r2SCAN meta-GGA gives niobium substituting for nickel in AlNi (Pm-3m) (remark: not checked against measurements) a Nb impurity formation energy, referenced to bulk Nb and bulk Ni of 2.70 eV.